Q: What does PET-OMat-S (machine-learned potential) give for ordered PbSn2Zn0.5Hg0.5Se4 (No. 12)?
A: The Voigt–Reuss–Hill shear modulus is 15.33 GPa, the Young's modulus (Voigt–Reuss–Hill average) is 41.54 GPa, the largest normal-mode wavenumber at the simulation cell's Brillouin-zone center is 147.7 1/cm, the ν_VRH is 0.355, the longitudinal sound velocity v_l (polycrystalline) is 3.152 km/s and the polycrystalline transverse sound velocity is 1.494 km/s.

Task: estimate the DFT (PBEsol) result for a neutral Sr monovacancy (V_Sr) in AgSr2LiO4 (No. 123) (vs. pure elements, 32 atoms/cell).
Answer: defect formation enthalpy ΔH_f 8.43 eV

Task: estimate the DFT (PBEsol) result for In7P6As (No. 44).
Answer: calculated maximum bandgap in the neighbourhood of the Fermi energy 0.373 eV and calculated electronic gap between occupied and empty levels 0.373 eV

Task: estimate the hybrid DFT (HSE06) result for a neutral Sc monovacancy (V_Sc) (site 1 of 2) in FeSc3C3 (No. 63) (vs. pure elements, 28 atoms/cell) (remark: doubtful: it includes the strain energy of another functional's geometry).
Answer: defect formation enthalpy ΔH_f 4.68 eV

Q: What does PET-OMat-S+D3(BJ) (machine-learned potential) give for a neutral Cs vacancy in Cs2SnHgBr6 (Fm-3m) (40-atom cell, from the pure elements)?
A: The defect formation enthalpy ΔH_f is 3.89 eV.

Task: estimate the DFT (LDA) result for GaIn5P4As2 (No. 8) (remark: doubtful: the gap is so narrow that the bands may be crossed or inverted).
Answer: calculated energy gap 0.09 eV

Q: What does MACE-MPA-0 (machine-learned potential) give for Al10Ni3CoTi2 (No. 38)?
A: The bulk modulus is 132 GPa.

Task: estimate the DFT (r2SCAN) result for a neutral Ge-on-Pt antisite (site 3 of 3) in Pt5NiGe3 (Cm) (27-atom cell).
Answer: average DOS within approximately ±0.4 eV of the Fermi level 0.274 states/eV per atom

Q: What does mTASK give for GaAgSeTe (No. 24)?
A: The calculated maximum bandgap in the neighbourhood of the Fermi energy is 1.364 eV and the calculated electronic gap between occupied and empty levels is 1.364 eV.

Task: estimate the DFT (r2SCAN) result for ordered ZnP0.5Sb0.25As1.25 (No. 8).
Answer: average distance from Sb to its 4 nearest neighbors 2.599 angstrom and average distance from As to its 4 nearest neighbors 2.418 angstrom

Q: What does MACE-MPA-0 (machine-learned potential) give for Fe at the Pd position (Fe_Pd) in Al2Pd (No. 225) (substituted fraction x = 1/16)?
A: The substitution energy is 1.65 eV.

Q: What does DFT (PBEsol) give for a neutral La monovacancy (V_La) (next to 3 Al and 4 Si) in AlLa2Si (No. 38) (supercell size: 48 atoms)?
A: The average DOS within approximately ±0.4 eV of the Fermi level is 0.862 states/eV per atom.

Q: What does BLYP+SOC give for the (10-10) surface of WCo4Al (P-3m1) (4.0 Å film)?
A: The average DOS within approximately ±0.2 eV of the Fermi level is 1.413 states/eV per atom, the max. atomic spin moment m_s is 1.387 μ_B and the maximum absolute local orbital moment is 0.100 μ_B.

Task: estimate the HISS result for the In3NP2 (110) surface (No. 36) (slab thickness = 11.5 Å).
Answer: ionisation energy 5.87 eV

Task: estimate the TASK result for a neutral Ir-on-Na antisite in NaRaIrH6 (F-43m) (36-atom cell) (remark: doubtful: the run may have ended in a false, metastable or unconverged electronic or spin state).
Answer: calculated maximum bandgap in the neighbourhood of the Fermi energy 1.296 eV and calculated electronic gap between occupied and empty levels 0.000 eV

Task: estimate the BEEF-vdW result for Ni8In2Bi (P4/mmm).
Answer: average DOS within approximately ±0.4 eV of the Fermi level 1.002 states/eV per atom